Simulation summary

crystal & symmetry & system & method & near-Fermi-level density of states (DOS, window half-width ≈ 0.2 eV) [states/eV per atom] \\
\hline
I2 P2 Sb1 Ta1 & #187 & 1 GPa & DFT-LDA & 0.410 \\
Si4 Ta1 Ti3 & #47 & - & DFT-LDA & 0.563 \\
Ge2 Mo1 Si4 W2 & #12 & - & WC & 0.116 \\
S2 Se2 Ta1 W1 & #187 & - & DFT (PBE) & 0.448 \\